Simulation summary

Within G0W0@ωB97X-D3(BJ)//ωB97X-D3(BJ), gaseous Rh(acac) (name: (acetylacetonato)rhodium) (remark: not checked against measurements; a ground state's spin is unsure; spin-contaminated) is found to have a binding energy of occupied level 7, counted from the highest, with levels of like energy grouped of 12.5 eV, a binding energy of occupied level 8, counted from the highest, with levels of like energy grouped of 13.0 eV, a binding energy of occupied level 9, counted from the highest, with levels of like energy grouped of 13.7 eV, a binding energy of occupied level 10, counted from the highest, with levels of like energy grouped of 13.8 eV, a binding energy of occupied level 11, counted from the highest, with levels of like energy grouped of 14.3 eV and a binding energy of occupied level 12, counted from the highest, with levels of like energy grouped of 14.5 eV.

gaseous TiCl3(StBu) (name: (tert-butanethiolato)trichlorotitanium) was studied in G0W0@ωB97X-D3(BJ)//ωB97X-D3(BJ) (remark: not checked against measurements), where its binding energy of occupied level 7, counted from the highest, with levels of like energy grouped equals 12.6 eV, its binding energy of occupied level 8, counted from the highest, with levels of like energy grouped equals 12.6 eV, its binding energy of occupied level 9, counted from the highest, with levels of like energy grouped equals 12.7 eV, its binding energy of occupied level 10, counted from the highest, with levels of like energy grouped equals 13.0 eV, its binding energy of occupied level 11, counted from the highest, with levels of like energy grouped equals 13.5 eV and its binding energy of occupied level 12, counted from the highest, with levels of like energy grouped equals 13.6 eV.

gaseous SOF4 (name: thionyl tetrafluoride) was studied in G0W0@ωB97X-D3(BJ)//ωB97X-D3(BJ), where its binding energy of occupied level 7, counted from the highest, with levels of like energy grouped equals 18.8 eV and its binding energy of occupied level 8, counted from the highest, with levels of like energy grouped equals 19.8 eV.

gaseous V(NH2)4 (name: tetraamidovanadium) was studied in G0W0@ωB97X-D3(BJ)//ωB97X-D3(BJ) (remark: not checked against measurements), where its binding energy of occupied level 7, counted from the highest, with levels of like energy grouped equals 13.3 eV, its binding energy of occupied level 8, counted from the highest, with levels of like energy grouped equals 15.5 eV, its binding energy of occupied level 9, counted from the highest, with levels of like energy grouped equals 15.9 eV, its binding energy of occupied level 10, counted from the highest, with levels of like energy grouped equals 16.2 eV and its binding energy of occupied level 11, counted from the highest, with levels of like energy grouped equals 25.5 eV.

Within G0W0@ωB97X-D3(BJ)//ωB97X-D3(BJ), gaseous SiF2Br2 (name: dibromodifluorosilane) is found to have a binding energy of occupied level 7, counted from the highest, with levels of like energy grouped of 16.2 eV, a binding energy of occupied level 8, counted from the highest, with levels of like energy grouped of 16.6 eV, a binding energy of occupied level 9, counted from the highest, with levels of like energy grouped of 17.5 eV, a binding energy of occupied level 10, counted from the highest, with levels of like energy grouped of 18.3 eV and a binding energy of occupied level 11, counted from the highest, with levels of like energy grouped of 20.0 eV.

gaseous VEtCl3 (name: trichloro(ethyl)vanadium) was studied in G0W0@ωB97X-D3(BJ)//ωB97X-D3(BJ) (remark: not checked against measurements), where its binding energy of occupied level 7, counted from the highest, with levels of like energy grouped equals 12.7 eV, its binding energy of occupied level 8, counted from the highest, with levels of like energy grouped equals 13.0 eV, its binding energy of occupied level 9, counted from the highest, with levels of like energy grouped equals 13.2 eV, its binding energy of occupied level 10, counted from the highest, with levels of like energy grouped equals 13.3 eV, its binding energy of occupied level 11, counted from the highest, with levels of like energy grouped equals 13.3 eV and its binding energy of occupied level 12, counted from the highest, with levels of like energy grouped equals 13.6 eV.

Within G0W0@ωB97X-D3(BJ)//ωB97X-D3(BJ), gaseous SiH(NH2)2 (name: diamidohydridosilicon) (remark: not checked against measurements) is found to have a binding energy of occupied level 7, counted from the highest, with levels of like energy grouped of 13.2 eV, a binding energy of occupied level 8, counted from the highest, with levels of like energy grouped of 14.4 eV, a binding energy of occupied level 9, counted from the highest, with levels of like energy grouped of 16.8 eV, a binding energy of occupied level 10, counted from the highest, with levels of like energy grouped of 17.1 eV, a binding energy of occupied level 11, counted from the highest, with levels of like energy grouped of 17.6 eV and a binding energy of occupied level 12, counted from the highest, with levels of like energy grouped of 26.5 eV.

gaseous RuF2(OH) (name: difluoro(hydroxo)ruthenium) was studied in G0W0@ωB97X-D3(BJ)//ωB97X-D3(BJ) (remark: not checked against measurements), where its binding energy of occupied level 7, counted from the highest, with levels of like energy grouped equals 13.0 eV, its binding energy of occupied level 8, counted from the highest, with levels of like energy grouped equals 13.3 eV, its binding energy of occupied level 9, counted from the highest, with levels of like energy grouped equals 14.1 eV, its binding energy of occupied level 10, counted from the highest, with levels of like energy grouped equals 14.2 eV, its binding energy of occupied level 11, counted from the highest, with levels of like energy grouped equals 14.5 eV and its binding energy of occupied level 12, counted from the highest, with levels of like energy grouped equals 14.8 eV.

Within G0W0@ωB97X-D3(BJ)//ωB97X-D3(BJ), gaseous SbEt (name: ethylantimony) (remark: not checked against measurements) is found to have a binding energy of occupied level 7, counted from the highest, with levels of like energy grouped of 14.5 eV, a binding energy of occupied level 8, counted from the highest, with levels of like energy grouped of 15.5 eV, a binding energy of occupied level 9, counted from the highest, with levels of like energy grouped of 15.7 eV, a binding energy of occupied level 10, counted from the highest, with levels of like energy grouped of 16.8 eV, a binding energy of occupied level 11, counted from the highest, with levels of like energy grouped of 20.5 eV and a binding energy of occupied level 12, counted from the highest, with levels of like energy grouped of 24.3 eV.

gaseous TaF2(OH) (name: difluoro(hydroxo)tantalum) was studied in G0W0@ωB97X-D3(BJ)//ωB97X-D3(BJ) (remark: not checked against measurements), where its binding energy of occupied level 7, counted from the highest, with levels of like energy grouped equals 31.7 eV and its binding energy of occupied level 8, counted from the highest, with levels of like energy grouped equals 36.2 eV.

gaseous SiF2(NEtMe) (name: (ethylmethylamido)difluorosilicon) was studied in G0W0@ωB97X-D3(BJ)//ωB97X-D3(BJ) (remark: not checked against measurements), where its binding energy of occupied level 7, counted from the highest, with levels of like energy grouped equals 14.3 eV, its binding energy of occupied level 8, counted from the highest, with levels of like energy grouped equals 14.8 eV, its binding energy of occupied level 9, counted from the highest, with levels of like energy grouped equals 15.2 eV, its binding energy of occupied level 10, counted from the highest, with levels of like energy grouped equals 15.5 eV, its binding energy of occupied level 11, counted from the highest, with levels of like energy grouped equals 15.7 eV and its binding energy of occupied level 12, counted from the highest, with levels of like energy grouped equals 16.2 eV.

Within G0W0@ωB97X-D3(BJ)//ωB97X-D3(BJ), gaseous Nb(NEt2)3 (name: tris(diethylamido)niobium) (remark: not checked against measurements) is found to have a binding energy of occupied level 7, counted from the highest, with levels of like energy grouped of 10.7 eV, a binding energy of occupied level 8, counted from the highest, with levels of like energy grouped of 11.1 eV, a binding energy of occupied level 9, counted from the highest, with levels of like energy grouped of 11.7 eV, a binding energy of occupied level 10, counted from the highest, with levels of like energy grouped of 11.8 eV, a binding energy of occupied level 11, counted from the highest, with levels of like energy grouped of 12.2 eV and a binding energy of occupied level 12, counted from the highest, with levels of like energy grouped of 12.5 eV.

Within G0W0@ωB97X-D3(BJ)//ωB97X-D3(BJ), gaseous WO2Et2 (name: diethyldioxotungsten) (remark: not checked against measurements) is found to have a binding energy of occupied level 7, counted from the highest, with levels of like energy grouped of 13.4 eV, a binding energy of occupied level 8, counted from the highest, with levels of like energy grouped of 13.7 eV, a binding energy of occupied level 9, counted from the highest, with levels of like energy grouped of 13.9 eV, a binding energy of occupied level 10, counted from the highest, with levels of like energy grouped of 13.9 eV, a binding energy of occupied level 11, counted from the highest, with levels of like energy grouped of 15.3 eV and a binding energy of occupied level 12, counted from the highest, with levels of like energy grouped of 15.8 eV.

gaseous SiCl2(NH3) (name: amminedichlorosilicon) was studied in G0W0@ωB97X-D3(BJ)//ωB97X-D3(BJ), where its binding energy of occupied level 7, counted from the highest, with levels of like energy grouped equals 14.1 eV, its binding energy of occupied level 8, counted from the highest, with levels of like energy grouped equals 17.2 eV and its binding energy of occupied level 9, counted from the highest, with levels of like energy grouped equals 19.1 eV.

gaseous AsH2(OEt) (name: ethoxyarsine) was studied in G0W0@ωB97X-D3(BJ)//ωB97X-D3(BJ), where its binding energy of occupied level 7, counted from the highest, with levels of like energy grouped equals 14.4 eV, its binding energy of occupied level 8, counted from the highest, with levels of like energy grouped equals 16.0 eV and its binding energy of occupied level 9, counted from the highest, with levels of like energy grouped equals 16.4 eV.

gaseous Zr(SiH3)(NMe2)3 (name: tris(dimethylamido)(silyl)zirconium) was studied in G0W0@ωB97X-D3(BJ)//ωB97X-D3(BJ) (remark: not checked against measurements), where its binding energy of occupied level 7, counted from the highest, with levels of like energy grouped equals 14.0 eV, its binding energy of occupied level 8, counted from the highest, with levels of like energy grouped equals 15.2 eV, its binding energy of occupied level 9, counted from the highest, with levels of like energy grouped equals 15.5 eV, its binding energy of occupied level 10, counted from the highest, with levels of like energy grouped equals 15.6 eV, its binding energy of occupied level 11, counted from the highest, with levels of like energy grouped equals 16.1 eV and its binding energy of occupied level 12, counted from the highest, with levels of like energy grouped equals 16.3 eV.

Within G0W0@ωB97X-D3(BJ)//ωB97X-D3(BJ), gaseous Zr(NMe2)(OH)2 (name: (dimethylamido)dihydroxozirconium) (remark: not checked against measurements) is found to have a binding energy of occupied level 7, counted from the highest, with levels of like energy grouped of 13.0 eV, a binding energy of occupied level 8, counted from the highest, with levels of like energy grouped of 13.7 eV, a binding energy of occupied level 9, counted from the highest, with levels of like energy grouped of 14.9 eV, a binding energy of occupied level 10, counted from the highest, with levels of like energy grouped of 15.3 eV, a binding energy of occupied level 11, counted from the highest, with levels of like energy grouped of 15.5 eV and a binding energy of occupied level 12, counted from the highest, with levels of like energy grouped of 15.8 eV.

Within G0W0@ωB97X-D3(BJ)//ωB97X-D3(BJ), gaseous TiH2Cl (name: chlorodihydridotitanium) (remark: not checked against measurements) is found to have a binding energy of occupied level 7, counted from the highest, with levels of like energy grouped of 13.3 eV and a binding energy of occupied level 8, counted from the highest, with levels of like energy grouped of 24.6 eV.

Within G0W0@ωB97X-D3(BJ)//ωB97X-D3(BJ), gaseous Hf(NH2)2(NMe2)2 (name: diamidobis(dimethylamido)hafnium) (remark: not checked against measurements) is found to have a binding energy of occupied level 7, counted from the highest, with levels of like energy grouped of 12.8 eV, a binding energy of occupied level 8, counted from the highest, with levels of like energy grouped of 12.8 eV, a binding energy of occupied level 9, counted from the highest, with levels of like energy grouped of 13.7 eV, a binding energy of occupied level 10, counted from the highest, with levels of like energy grouped of 14.9 eV, a binding energy of occupied level 11, counted from the highest, with levels of like energy grouped of 15.2 eV and a binding energy of occupied level 12, counted from the highest, with levels of like energy grouped of 15.5 eV.

Within G0W0@ωB97X-D3(BJ)//ωB97X-D3(BJ), gaseous ScCp2Br (name: bromobis(cyclopentadienyl)scandium) (remark: not checked against measurements) is found to have a binding energy of occupied level 7, counted from the highest, with levels of like energy grouped of 13.1 eV, a binding energy of occupied level 8, counted from the highest, with levels of like energy grouped of 13.3 eV, a binding energy of occupied level 9, counted from the highest, with levels of like energy grouped of 13.9 eV, a binding energy of occupied level 10, counted from the highest, with levels of like energy grouped of 14.0 eV, a binding energy of occupied level 11, counted from the highest, with levels of like energy grouped of 17.7 eV and a binding energy of occupied level 12, counted from the highest, with levels of like energy grouped of 18.2 eV.